## Tc3Se4I (space group P21/c), Vac_Se, site 4e at 0.3 0.6 0.26
r2SCAN+rVV10 with HSE06 band edges results
(+1/0) charge transition level above the VBM: 0.29 eV
(+1/0) charge transition level below the CBM: 1.16 eV

## Nb3SBr7 (space group P3m1)
r2SCAN+rVV10 with HSE06 band edges results
p-type doping limit above the VBM: -0.05 eV
n-type doping limit (E_CBM − EF): -0.52 eV

## KAuS5 (space group Ibam), Cl_S, site 8j at 0.07 0.16 0, in the growth that favours it most
r2SCAN with HSE06 band edges results
formation energy at the VBM for charge state +1: 1.25 eV
formation energy at the VBM for charge state 0: 2.15 eV
formation energy at the VBM for charge state -1: 3.84 eV

## Cs2Li3GaO4 (space group Ibam), (010) surface, ending in Li over Cs
DFT-r2SCAN results
mean in-plane tensile surface stress: 0.4 N/m

## K3CeP2S8 (space group P21/c), (100)-oriented surface, top layer P, then 2 S
r2SCAN+rVV10 results
E_surf: 0.58 J/m^2

## half-Heusler TaCoSn, H_i, in the growth that favours it most
r2SCAN with HSE06 band edges results
formation energy at the VBM for charge state +1: 0.16 eV
formation energy at the VBM for charge state 0: 1.67 eV
formation energy at the VBM for charge state -1: 3.33 eV

## CsCl-type YbRh, (100)-oriented surface, top layer half a layer of Rh, then Yb
DFT-r2SCAN results
displacement of surface rhodium atoms away from the middle of the slab: -0.45 angstrom

## BaMg2Sb2 (space group P-3m1), Vac_Ba
DFT-HSE06 results
(0/-1) charge transition level above the VBM: 0.03 eV
(0/-1) charge transition level below the CBM: 1.33 eV
(-1/-2) charge transition level above the VBM: 0.12 eV
(-1/-2) charge transition level below the CBM: 1.24 eV

## Ba6PdCu (space group P-31c), (10-11)-oriented surface, top layer Ba, then Ba, Ba and Pd
DFT-r2SCAN results
electron work function: 2.28 eV

## V2O4.875Te0.125 (space group Pmmn), random substitutional alloy
r2SCAN+rVV10 results
remark: The cell didn't keep the structure that is given, since its atoms moved up to 2.7 Å from their sites, so its values are those of a distorted form
heat of mixing: -5.1 meV atom⁻¹
enthalpic interaction parameter: -0.295 eV per shared site
ρ: 3.71 g/cm³
deviation from Vegard's law, (V − V_Vegard)/V_Vegard: -1.4 %

## BiCuO2 (space group P21/m), (11-2)-oriented surface, top layer BiO, then CuO
r2SCAN+rVV10 results
E_surf: 0.59 J/m^2

## Y3Cu4Si4 (space group Immm)
DFT-r2SCAN results
distance between nearest silicon atoms: 2.40 angstrom
closest Cu–Si contact distance: 2.45 angstrom
closest Y–Si contact distance: 2.92 angstrom
closest Y–Cu contact distance: 2.94 angstrom